r2SCAN meta-GGA gives hexagonal yttrium indate [#185] (temperature: 300) a lattice thermal conductivity in its best direction at 300 K by the Boltzmann equation in r2SCAN of 12.66 W/(m K), a mean lattice thermal conductivity with one isotope of each element at 300 K by the Boltzmann equation in r2SCAN of 12.26 W/(m K), a share of the heat-carrying phonons' scattering that is by four-phonon collisions at 300 K by the Boltzmann equation in r2SCAN of 3 % and a free path beyond which half of the heat is carried at 300 K by the Boltzmann equation in r2SCAN of 101.6 nm. r2SCAN meta-GGA predicts that t-zirconium(IV) oxide (temperature: 300, grain: 20) has a lattice thermal conductivity in its best direction at 300 K by the Boltzmann equation in r2SCAN of 6.09 W/(m K), a lattice thermal conductivity in its worst direction at 300 K by the Boltzmann equation in r2SCAN of 4.41 W/(m K), a ratio of the best direction's lattice thermal conductivity to the worst's at 300 K by the Boltzmann equation in r2SCAN of 1.38, a mean lattice thermal conductivity with one isotope of each element at 300 K by the Boltzmann equation in r2SCAN of 5.55 W/(m K), a mean width of the phonons, as a share of their frequency, at 300 K by the Boltzmann equation in r2SCAN of 5.1 % and a share of the lattice thermal conductivity that is tunnelling between modes at 300 K by the Boltzmann equation in r2SCAN of 9 %. r2SCAN meta-GGA predicts that Na4MgCr3O12 [Ia-3] has a lattice thermal conductivity in its best direction at 300 K by the Boltzmann equation in r2SCAN of 1.12 W/(m K), a free path beyond which half of the heat is carried at 300 K by the Boltzmann equation in r2SCAN of 4.7 nm, a mean lattice thermal conductivity with one isotope of each element at 300 K by the Boltzmann equation in r2SCAN of 1.14 W/(m K) and a share of the heat-carrying phonons' scattering that is by four-phonon collisions at 300 K by the Boltzmann equation in r2SCAN of 17 %. r2SCAN meta-GGA gives ZnIn2SnN4 [#31] a lattice thermal conductivity in its best direction at 300 K by the Boltzmann equation in r2SCAN of 48.76 W/(m K), a free path beyond which half of the heat is carried at 300 K by the Boltzmann equation in r2SCAN of 209.5 nm, a mean lattice thermal conductivity with one isotope of each element at 300 K by the Boltzmann equation in r2SCAN of 50.43 W/(m K) and a share of the heat-carrying phonons' scattering that is by four-phonon collisions at 300 K by the Boltzmann equation in r2SCAN of 7 %. r2SCAN meta-GGA predicts that ZnICl [Pna21] (temperature: 300) has a lattice thermal conductivity in its best direction at 300 K by the Boltzmann equation in r2SCAN of 0.87 W/(m K), a lattice thermal conductivity in its worst direction at 300 K by the Boltzmann equation in r2SCAN of 0.59 W/(m K), a ratio of the best direction's lattice thermal conductivity to the worst's at 300 K by the Boltzmann equation in r2SCAN of 1.47, a mean width of the phonons, as a share of their frequency, at 300 K by the Boltzmann equation in r2SCAN of 3.8 %, a share of the lattice thermal conductivity that is tunnelling between modes at 300 K by the Boltzmann equation in r2SCAN of 11 % and a share of the heat-carrying phonons' scattering that is by four-phonon collisions at 300 K by the Boltzmann equation in r2SCAN of 26 %. r2SCAN meta-GGA predicts that HfZrN2Se [#187] (temperature: 300) has a lattice thermal conductivity in its best direction at 300 K by the Boltzmann equation in r2SCAN of 16.99 W/(m K), a mean lattice thermal conductivity with one isotope of each element at 300 K by the Boltzmann equation in r2SCAN of 13.78 W/(m K), a share of the heat-carrying phonons' scattering that is by four-phonon collisions at 300 K by the Boltzmann equation in r2SCAN of 5 % and a free path beyond which half of the heat is carried at 300 K by the Boltzmann equation in r2SCAN of 33.8 nm. r2SCAN meta-GGA gives RbAgF6 [#148] (temperature: 300) a lattice thermal conductivity in its best direction at 300 K by the Boltzmann equation in r2SCAN of 1.01 W/(m K), a mean lattice thermal conductivity with one isotope of each element at 300 K by the Boltzmann equation in r2SCAN of 0.79 W/(m K), a share of the heat-carrying phonons' scattering that is by four-phonon collisions at 300 K by the Boltzmann equation in r2SCAN of 34 % and a free path beyond which half of the heat is carried at 300 K by the Boltzmann equation in r2SCAN of 4.7 nm. r2SCAN meta-GGA predicts that potassium metaarsenite [#57] (temperature: 300) has a lattice thermal conductivity in its best direction at 300 K by the Boltzmann equation in r2SCAN of 5.27 W/(m K), a mean lattice thermal conductivity with one isotope of each element at 300 K by the Boltzmann equation in r2SCAN of 2.55 W/(m K), a share of the heat-carrying phonons' scattering that is by four-phonon collisions at 300 K by the Boltzmann equation in r2SCAN of 21 % and a free path beyond which half of the heat is carried at 300 K by the Boltzmann equation in r2SCAN of 9.6 nm. r2SCAN+rVV10 gives CsPdTlAs2 [#63] (temperature: 300) a lattice thermal conductivity in its best direction at 300 K by the Boltzmann equation in r2SCAN of 0.61 W/(m K), a mean lattice thermal conductivity with one isotope of each element at 300 K by the Boltzmann equation in r2SCAN of 0.51 W/(m K), a mean width of the phonons, as a share of their frequency, in r2SCAN with dispersion forces at 300 K of 5.2 %, a share of the lattice thermal conductivity that is tunnelling between modes in r2SCAN with dispersion forces at 300 K of 17 %, a share of the heat-carrying phonons' scattering that is by four-phonon collisions at 300 K by the Boltzmann equation in r2SCAN of 18 % and a free path beyond which half of the heat is carried at 300 K by the Boltzmann equation in r2SCAN of 5.7 nm. r2SCAN meta-GGA gives Na4UO5 [I4/m] (temperature: 300) a lattice thermal conductivity in its best direction at 300 K by the Boltzmann equation in r2SCAN of 6.66 W/(m K), a mean lattice thermal conductivity with one isotope of each element at 300 K by the Boltzmann equation in r2SCAN of 5.53 W/(m K), a share of the heat-carrying phonons' scattering that is by four-phonon collisions at 300 K by the Boltzmann equation in r2SCAN of 12 % and a free path beyond which half of the heat is carried at 300 K by the Boltzmann equation in r2SCAN of 50.5 nm. r2SCAN meta-GGA gives NaTa(BO3)2 [#163] (temperature: 300) a lattice thermal conductivity in its best direction at 300 K by the Boltzmann equation in r2SCAN of 6.89 W/(m K), a lattice thermal conductivity in r2SCAN at 300 K in the worst direction of 1.94 W/(m K), a ratio of the lattice thermal conductivity in r2SCAN at 300 K in the best direction to that in the worst of 3.5, a mean lattice thermal conductivity with one isotope of each element at 300 K by the Boltzmann equation in r2SCAN of 5.26 W/(m K), a mean width of the phonons, as a share of their frequency, in r2SCAN at 300 K of 2.5 % and a share of the lattice thermal conductivity that is tunnelling between modes at 300 K by the Boltzmann equation in r2SCAN of 6 %. r2SCAN meta-GGA gives ZnAu2O4 [C2/c] (temperature: 300) a lattice thermal conductivity in its best direction at 300 K by the Boltzmann equation in r2SCAN of 3.75 W/(m K), a lattice thermal conductivity in its worst direction at 300 K by the Boltzmann equation in r2SCAN of 2.55 W/(m K), a ratio of the best direction's lattice thermal conductivity to the worst's at 300 K by the Boltzmann equation in r2SCAN of 1.47, a mean lattice thermal conductivity with one isotope of each element at 300 K by the Boltzmann equation in r2SCAN of 2.99 W/(m K), a mean width of the phonons, as a share of their frequency, in r2SCAN at 300 K of 3.2 % and a share of the lattice thermal conductivity that is tunnelling between modes at 300 K by the Boltzmann equation in r2SCAN of 10 %. r2SCAN meta-GGA predicts that Cu2BeSiSe4 [#82] (temperature: 300) has a lattice thermal conductivity in its best direction at 300 K by the Boltzmann equation in r2SCAN of 7.07 W/(m K), a lattice thermal conductivity in its worst direction at 300 K by the Boltzmann equation in r2SCAN of 6.71 W/(m K), a ratio of the best direction's lattice thermal conductivity to the worst's at 300 K by the Boltzmann equation in r2SCAN of 1.05, a mean lattice thermal conductivity with one isotope of each element at 300 K by the Boltzmann equation in r2SCAN of 6.90 W/(m K), a mean width of the phonons, as a share of their frequency, at 300 K by the Boltzmann equation in r2SCAN of 1.6 % and a share of the lattice thermal conductivity that is tunnelling between modes at 300 K by the Boltzmann equation in r2SCAN of 2 %. r2SCAN+rVV10 predicts that Ba2P7Cl [#11] (temperature: 300) has a lattice thermal conductivity in its best direction at 300 K by the Boltzmann equation in r2SCAN of 0.60 W/(m K), a lattice thermal conductivity in its worst direction at 300 K by the Boltzmann equation in r2SCAN of 0.48 W/(m K), a ratio of the best direction's lattice thermal conductivity to the worst's at 300 K by the Boltzmann equation in r2SCAN of 1.26, a mean lattice thermal conductivity with one isotope of each element at 300 K by the Boltzmann equation in r2SCAN of 0.53 W/(m K), a mean width of the phonons, as a share of their frequency, in r2SCAN with dispersion forces at 300 K of 6.0 % and a share of the lattice thermal conductivity that is tunnelling between modes in r2SCAN with dispersion forces at 300 K of 24 %. r2SCAN meta-GGA gives IrPS [#31] (temperature: 300) a lattice thermal conductivity in its best direction at 300 K by the Boltzmann equation in r2SCAN of 71.14 W/(m K), a lattice thermal conductivity in its worst direction at 300 K by the Boltzmann equation in r2SCAN of 42.10 W/(m K), a ratio of the best direction's lattice thermal conductivity to the worst's at 300 K by the Boltzmann equation in r2SCAN of 1.69, a mean lattice thermal conductivity with one isotope of each element at 300 K by the Boltzmann equation in r2SCAN of 53.74 W/(m K), a mean width of the phonons, as a share of their frequency, at 300 K by the Boltzmann equation in r2SCAN of 0.3 % and a share of the lattice thermal conductivity that is tunnelling between modes at 300 K by the Boltzmann equation in r2SCAN of 0.0 %. r2SCAN meta-GGA predicts that Cs3CuGe4 [#59] (temperature: 300) has a lattice thermal conductivity in its best direction at 300 K by the Boltzmann equation in r2SCAN of 0.87 W/(m K), a lattice thermal conductivity in its worst direction at 300 K by the Boltzmann equation in r2SCAN of 0.31 W/(m K), a ratio of the best direction's lattice thermal conductivity to the worst's at 300 K by the Boltzmann equation in r2SCAN of 2.80, a mean lattice thermal conductivity with one isotope of each element at 300 K by the Boltzmann equation in r2SCAN of 0.53 W/(m K), a mean width of the phonons, as a share of their frequency, in r2SCAN at 300 K of 5.2 % and a share of the lattice thermal conductivity that is tunnelling between modes in r2SCAN at 300 K of 16 %.